Calculated properties

Formula & Symmetry & Case & Method & Remark & Result \\
\hline
6-cation-layer rutile (P42/mnm) TiO2(110) slab in vacuum & - & 2×1 cell, bare, 1 Y_Ti + 1 H_i per 38 Å² cell, dopants in the middle layers & r²SCAN+rVV10 & not checked against measurements & layer-resolved mean bond-vector change on doping, cation layer 1 from either surface, face-averaged 0.01 Å; layer-resolved mean bond-vector change on doping, cation layer 2 from either surface, face-averaged 0.05 Å; layer-resolved mean bond-vector change on doping, cation layer 3 from either surface, face-averaged 0.15 Å \\
InAlP2 & P-4m2 & W on In's site & r²SCAN & - & Bader charge on W for defect charge state q = +2 1.25 e; Bader charge on W for defect charge state q = +1 1.17 e \\
α-quartz GeO2 & P3121 & Al on Ge's site next to F on O's site, charge +1, spin 1/2, about C1 symmetry, nucleus: O with 1 Al at 1.69 Å and 1 Ge at 1.73 Å, 2.76 Å from the atom with the most spin & r²SCAN on HSE06 geometries & HSE06, which gave the structure, may spread the hole too far; in a test radical the isotropic part was over 25% off the all-electron value & isotropic part of the ¹⁷O hyperfine tensor -16.5 MHz; uniaxial hyperfine constant b of the oxygen-17 nucleus (A∥ = a + 2b) -21.4 MHz \\
a-InZnO (In:Zn = 1:5) & - & Zn atom (neighbours O at 1.95, 1.97, 2.06 and 2.16 Å; nearest metal Zn at 2.55 Å; 3.5 Å from the defect) at an O vacancy holding one H (charge 0; as H on metal; the missing O was bonded to 1 In and 3 Zn; nearest metals Zn at 1.7 Å, Zn at 2.0 Å, Zn at 2.2 Å, In at 2.7 Å and Zn at 3.2 Å) & LAK on r²SCAN geometries & not checked against measurements; a learned potential made the glass; the isotropic part lacks core polarization & ⁶⁷Zn Fermi contact coupling constant 16.7 MHz; principal ⁶⁷Zn HFCC (smallest in magnitude) 10.8 MHz; ⁶⁷Zn HFC tensor principal value of intermediate magnitude 15.3 MHz; ⁶⁷Zn hyperfine coupling Azz (largest-magnitude principal value) 24.0 MHz \\
reaction Pt(CH2)(CH3)(cod)* → Pt(CH3)(cod)* + CH2* on Pt(111) & - & cod: 1,5-cyclooctadiene & r²SCAN+rVV10//rev-vdW-DF2 & this method puts whole depositions too far uphill; an adsorbate's ring lies on the surface, and has nearly left its metal & reaction energy for separately adsorbed reactants and products -0.30 eV \\
Bi segregant at the Ti-terminated Mo(110)/TiN(111) coincidence interface & - & substitution at the most open Mo site, coverage one solute per 0.98 nm², 14 and 13 surface cells matched, relative rotation 0.8°, TiN strained 0.2% and -2.7% & r²SCAN & not checked against measurements; an idealized interface, with no sites tried inside the TiN & ΔE_seg (bulk Mo substitutional reference, negative = exothermic segregation) -1.18 eV \\
Si2CN4 & Aea2, #41 & substitutional potassium impurity at the silicon site (KSi) & r²SCAN with HSE06 band edges & the host's gap may be too narrow & (+/-) defect level above the top of the valence band 1.71 eV; (+/-) defect level below the bottom of the conduction band 4.06 eV; (-/2-) defect level above the top of the valence band 2.12 eV; (-/2-) defect level below the bottom of the conduction band 3.66 eV \\
regular Sn-Al bond with added F near the interface of amorphous Al2O3 on SnO(001) & - & 0.7 angstroms inside the SnO from interface 1 & HISS & one site in one model; shallow levels aren't counted; the passivant doesn't stay bonded at the defect & defect charge q stable over the whole SnO bandgap -1 e \\
the reaction Si(CH3)(CHCH2)* → SiCHCH2* + CH3* on Al/Cu-terminated θ-CuAl2(101) & - & - & harmonic transition-state theory on optB88-vdW//rev-vdW-DF2 & the same calculation in rev-vdW-DF2 missed its lab check on barriers; the surface itself rearranges & log10(kf/s⁻¹) at 200 °C 0.4; log10(kf/s⁻¹) at 300 °C 2.6; log10(kf/s⁻¹) at 400 °C 4.1 \\
SiC (4H polytype, (0001) surface, each top Si singly H-terminated) & - & etch step (*C)3Si• + SF6(g) → (*C)3SiF + SF5(g) (the dangling bond taking F from SF6), cell area 0.98 nm² & HSE06-D3(BJ)//r²SCAN+rVV10 & on the hexagonally stacked one of this polytype's two terraces & computed initial thin-slab band gap including surface states 2.21 eV; slab HOMO energy vs. vacuum before the reaction step -5.63 eV; energy of the lowest unoccupied state of the initial slab, referenced to vacuum -3.42 eV; computed energy gap Eg of the thin slab with its surface states at the transition state 1.52 eV; computed thin-slab band gap including surface states after the reaction step and removal of any gaseous product 3.42 eV; position of the slab's highest occupied electronic level after the step and loss of any gaseous product (vacuum level set to zero) -6.71 eV \\
Sb_2O≡Ga• centre near the interface of Al2O3 on Ga-terminated GaSb(001) & - & 0.2 Å into the GaSb from interface 1, the upper cation-terminated (001) face of GaSb against Al2O3, total charge 0, reaction: Ga• + HF → Ga-F + H & HSE & one path at one site in one model; the released atom ends up bonded, not free; an end point may not be fully relaxed; the path dips below its start; the reactants have a lower arrangement; not checked against measurements & ΔEIS vs. DB⁰ + HF(g) 0.03 eV \\
Al2SbAs & P-4m2 & Be on Al's site, an ordered alloy & r²SCAN+rVV10 with HSE06 band edges & this method missed its lab check & most positive stable charge state 0.00 e; lowest stable charge state -1 e \\
the gas-phase reaction TiEt4 → TiHEt3 + C2H4 & - & - & ωB97M-V//PBE0-D3(BJ) & not checked against measurements & G(products) − G(reactants) at 700 K and 1 bar 28 kJ mol⁻¹ \\
bare Ru(0001) surface & - & band of the C-H stretch of CH2 bonded to C and two Ru (the higher in wavenumber of 2 such; 2 modes per cell) at the reacting site after the step Et* → CH2=CH2* + H* (earlier: Et is adsorbed alone), 1.0 nm² surface cell & r²SCAN+rVV10 & not checked against measurements; the product may have lower forms & IR intensity per cell with the field normal to the surface 0.5 km/mol \\
zinc-blende GaAs & - & defect pair of a substitutional sulfur impurity at the arsenic site and antisite gallium on the arsenic sublattice (SAs–GaAs), charge 0, spin 1/2, about C1 symmetry, nucleus: Ga with 4 Ga at 2.37 to 2.52 Å, part of the defect and with the most spin & PBEsol on HSE06 geometries & sensitive to the k-mesh & spin density integrated over the atom's Voronoi cell 0.186 electrons \\
an extra Sn atom in silicon-rich hydrogenated amorphous silicon nitride (SiN:H) with 13% H & - & mean over cells' lowest sites & r²SCAN+rVV10 on r²SCAN geometries & not checked against measurements; the glass is a bond-switching model; charge or spin leaves the guest in some cells; a charge between them is left out, as it didn't stay on the guest; inside a band & (4+/2+) defect level above the top of the valence band -0.71 eV \\
ferroelectric orthorhombic HfO2 & - & defect pair of a substitutional titanium impurity at the hafnium site and a substitutional silicon impurity at the hafnium site (TiHf–SiHf), charge +1, spin 1/2, about C1 symmetry, nucleus: Hf with 7 O at 2.00 to 2.58 Å, 2.58 Å from the atom with the most spin & HSE & a lower, rearranged state exists; the electron may be partly the host's own; the isotropic part lacks core polarization & smallest-magnitude principal value of the ¹⁷⁷Hf hyperfine tensor -5.70 MHz; intermediate-magnitude principal value of the ¹⁷⁷Hf hyperfine tensor -6.53 MHz; ¹⁷⁷Hf principal hyperfine coupling constant (largest in magnitude) -6.73 MHz \\
clean cubic TaN(100) in a distorted geometry & - & C atom (bonded to H, N and 2 C; one of 2 alike) of intact adsorbed SiH3(NiPr2), θ = 0.65 nm⁻² & r²SCAN on r²SCAN+rVV10 geometries & the thin slab distorts; the surface is metastable, as it has a lower form; at best metastable, as a reacted form is lower & ground-state partial charge on C from Bader analysis 0.39 e; max–min spread in initial-state C 1s chemical shifts among like atoms 0.14 eV \\
β-Si3N4(0001) with 6.0 NH2/nm² and 6.0 NH/nm² & - & band of the C-C stretch of CH3 bonded to C (mixed with the rock of CH3 bonded to C; skeletal bend at C bonded to three C and N; the highest in wavenumber of 3 such; 4 modes per cell) at the reacting site after the step N-H* + Mo(NtBu)2(NMe2)2 → N-Mo(NtBu)2(NMe2)* + HNMe2, 1.5 nm² surface cell & r²SCAN+rVV10 & such values missed their lab check in r2SCAN+rVV10; the product may have lower forms & minimum harmonic wavenumber among the band's modes 1225 cm^-1; highest harmonic frequency in the band 1232 cm^-1 \\
Al(CH3)2* dissociation to Al(CH3)* and CH3* on Al–Co-terminated CoAl(110) with an adlayer of 14.3 Al atoms nm⁻² & - & supercell area of 0.91 nm² & optB88-vdW//rev-vdW-DF2 & this method puts whole depositions too far uphill; an adsorbed state may be short-lived & reaction energy for separately adsorbed reactants and products -0.90 eV \\
amorphous SiO2 between TiN(001) electrodes with 1.7 more O per nm² & - & N atom (bonded to 6 Ti at 2.06 to 2.19 Å; 2.0 Å from the defect's centre; 4.2 Å into the electrode from the electrode's other outer plane) at interstitial H (3.2 Å into the electrode from the electrode's outer plane) in a stack & LAK ΔSCF on r²SCAN geometries & atoms' shifts narrowly missed their lab check; one small model of the interface & N 1s XPS peak position in binding energy (EF = 0, calibrated to one measured peak) 396.94 eV; EB(N 1s) − mean EB(N 1s, defect-free electrode interior) -0.23 eV \\
bare monoclinic ZrO2(-111) & - & O atom (in C9H21O3Ti; bonded to C and Ti, and to Zr of the surface; one of 2 alike) of reacted Ti(OiPr)4 (split into C9H21O3Ti (on O and Zr) and C3H7O (on Zr)), coverage 0.56 per nm² & HSE06 ΔSCF on r²SCAN+rVV10 geometries & its lab check passed, but had no case like this; other products may be lower & binding energy Eb of the oxygen 1s level with respect to the vacuum level of the surface without adsorbates (calibrated to one measured line) 536.73 eV; EB(O 1s) − EB(substrate O 1s) 1.55 eV \\
corundum (Al2O3) & - & substitutional ruthenium impurity at the aluminum site (RuAl), charge +2, spin 3/2, about C3 symmetry, nucleus: Al with 6 O at 1.82 to 2.05 Å, 3.6 Å from the atom with the most spin, mean of 3 alike & DD-PBE0 on HSE06 geometries & - & quadrupole coupling constant CQ(²⁷Al) 4.12 MHz; spin density integrated over the atom's Voronoi cell 0.004 electrons \\
alpha-GaN & - & defect pair of the nitrogen self-interstitial and a substitutional silicon impurity at the gallium site (N_i–Si_Ga), charge +1, Cs symmetry, local vibrational mode: the 7th highest of 11, mostly of atoms other than the defect's N and Si, in a phonon gap & r²SCAN & - & kinetic energy distribution (KED) fraction for the more strongly contributing of 2 N atoms located 1.78 Å from the defect Si 0.31; fractional contribution to the mode's kinetic energy from the smaller contributor of 2 nitrogen atoms 1.78 Å from the defect's silicon 0.29; fraction of the mode's kinetic energy on one N atom 1.76 Å from the defect Si atom 0.28 \\